When a defect pair of Al incorporated on the Y sublattice and interstitial O in cubic Y2O3 (charge -2, on the Y site with 6 O at 2.25 to 2.33 Å, atom: Y with 7 O at 2.22 to 2.52 Å, 2.2 Å from the defect) is calculated with r2SCAN, the ground-state Bader charge of Y is 2.21 e and the shift in the QTAIM atomic charge of Y from its value in the defect-free crystal is 0.01 e.